BaPt2GeBi (P2_1/m, monoclinic), (010)-oriented surface, 9.3 Å slab by HISS+SOC → DOS near EF (about ±0.2 eV) 0.368 states/eV per atom
titanium ruthenium silicide (TiRu6Si5) (Cmmm, orthorhombic), (010)-oriented surface, 18.7 Å slab by PBEsol → DOS near EF (about ±0.2 eV) 0.287 states/eV per atom
La-Pd-Ga compound LaPd2Ga2 (P4/nmm, tetragonal) by PBEsol → DOS near EF (about ±0.2 eV) 0.718 states/eV per atom
hafnium iron germanide (HfFeGe) (I4/mmm, tetragonal), (001)-oriented surface, 19.7 Å slab by BEEF-vdW → DOS near EF (about ±0.2 eV) 0.775 states/eV per atom, electron spin polarization in an energy window around EF -7.44 %, largest atomic spin magnetic moment 2.129 μ_B
RhCu5 (C2/m) by r2SCAN → DOS near EF (about ±0.2 eV) 0.453 states/eV per atom
gold nickel antimonide (AuNiSb) (F-43m, cubic), (110)-oriented surface, 4.2 Å slab by HSE06 → DOS near EF (about ±0.2 eV) 0.531 states/eV per atom
tin telluride (SnTe3) (P4/nmm, tetragonal) by HSE06 → DOS near EF (about ±0.2 eV) 0.390 states/eV per atom
MnRhCoSi (F-43m), (110) surface, 6.1 Å film by PBEsol → DOS near EF (about ±0.2 eV) 0.816 states/eV per atom, electron spin polarization in an energy window around EF 16.22 %, largest atomic spin magnetic moment 3.665 μ_B
Fe6PtNi2 (C2/m), (001) surface, 10.5 Å film by PBEsol → DOS near EF (about ±0.2 eV) 1.065 states/eV per atom, electron spin polarization in an energy window around EF -42.17 %, largest atomic spin magnetic moment 2.907 μ_B
MAX-phase Hf2AlC, (10-10)-oriented surface, 14.0 Å slab by r2SCAN → DOS near EF (about ±0.2 eV) 0.424 states/eV per atom
indium selenide (In8Se) (I4/mmm, tetragonal), (100)-oriented surface, 11.3 Å slab by PBEsol (remark: doubtful) → DOS near EF (about ±0.2 eV) 0.445 states/eV per atom
Hf3Zr2CN4 (I4/mmm, tetragonal), (110)-oriented surface, 9.1 Å slab by r2SCAN → DOS near EF (about ±0.2 eV) 0.315 states/eV per atom
magnesium lanthanum iridium oxide (MgLa2IrO6), thin (010)-oriented layer, thickness ≈ 8 Å, Se substituted for the outermost O by PBEsol (remark: doubtful) → DOS near EF (about ±0.2 eV) 0.188 states/eV per atom, electron spin polarization in an energy window around EF 52.19 %
silver chromium telluride (AgCrTe2) (R-3m, rhombohedral), (10-10)-oriented surface, 5.7 Å slab by PBEsol → DOS near EF (about ±0.2 eV) 0.508 states/eV per atom, electron spin polarization in an energy window around EF 53.20 %, largest atomic spin magnetic moment 3.645 μ_B
OsOCl2 (Immm), sheet, 1 layer by HSE06+D3(BJ) → DOS near EF (about ±0.2 eV) 0.175 states/eV per atom
Nb4AlC2P (P-6m2, hexagonal), (11-20)-oriented surface, 7.9 Å slab by HSE06 → DOS near EF (about ±0.2 eV) 0.483 states/eV per atom
hafnium titanium nitride (Hf2TiN) (Immm, orthorhombic), (010)-oriented surface, 4.1 Å slab by HSE06 → DOS near EF (about ±0.2 eV) 0.376 states/eV per atom
Y6FeSn2 (P-62m), (10-10) surface, 20.9 Å film by HSE06 → DOS near EF (about ±0.2 eV) 0.388 states/eV per atom, electron spin polarization in an energy window around EF 23.78 %, largest atomic spin magnetic moment 3.044 μ_B
Ag-Cu-Al compound Ag2Cu3Al8 (Cmmm, orthorhombic), (110)-oriented surface, 20.5 Å slab by r2SCAN → DOS near EF (about ±0.2 eV) 0.259 states/eV per atom
tantalum telluride (Ta2Te3) (C2/m, monoclinic) by HISS → DOS near EF (about ±0.2 eV) 0.233 states/eV per atom
MgAg8In2 (C2/m), (100) surface, 14.3 Å film by vdW-DF-C09 → DOS near EF (about ±0.2 eV) 0.344 states/eV per atom
Ru-Ga-Al compound Ru3Ga2Al, thin (010)-oriented layer, t_film ≈ 13 Å, surface ∥ parent {110}_cubic, outermost Ga → In by HISS → DOS near EF (about ±0.2 eV) 0.637 states/eV per atom
Y-Au-Al compound Y5Au4Al (P4/mmm, tetragonal), (110)-oriented surface, 10.1 Å slab by HSE06 (remark: doubtful) → DOS near EF (about ±0.2 eV) 0.630 states/eV per atom
Zr-Ag-Al compound Zr2AgAl2 (P4/mbm, tetragonal), (100)-oriented surface, 16.6 Å slab by HISS → DOS near EF (about ±0.2 eV) 0.342 states/eV per atom
Sc6Sn2Si (P-62m), (10-10) surface, 19.9 Å film by HSE06 → DOS near EF (about ±0.2 eV) 0.849 states/eV per atom
W-Ru-Pt compound W2RuPt (I4/mmm, tetragonal) by r²SCAN+SOC → DOS near EF (about ±0.2 eV) 0.422 states/eV per atom, average vF 6.864 10⁵ m/s
yttrium gallium telluride (Y2GaTe) (R-3m, rhombohedral), (10-10)-oriented surface, 9.3 Å slab by r2SCAN → DOS near EF (about ±0.2 eV) 0.837 states/eV per atom
Fe5Co4 (I4/mmm), (110) surface, 11.9 Å film by r2SCAN → DOS near EF (about ±0.2 eV) 0.532 states/eV per atom, electron spin polarization in an energy window around EF -55.62 %, largest atomic spin magnetic moment 3.065 μ_B
Ga3N2P (P3m1, trigonal) by HSE12 → DOS near EF (about ±0.2 eV) 0.035 states/eV per atom
Sc3Pd2 (P4/mbm) by BLYP → DOS near EF (about ±0.2 eV) 1.113 states/eV per atom
Mg-Hf-Sn compound MgHfSn2 (R-3m, rhombohedral) by PBEsol → DOS near EF (about ±0.2 eV) 0.392 states/eV per atom, average vF 7.713 10⁵ m/s, shear modulus (VRH average) 38.12 GPa, isotropic Young's modulus in the Voigt–Reuss–Hill (VRH) scheme 98.05 GPa, elastic constant C11 120.5 GPa, elastic constant C12 62.77 GPa
MgSc2O (R3m) by LDA → DOS near EF (about ±0.2 eV) 0.752 states/eV per atom, average vF 2.660 10⁵ m/s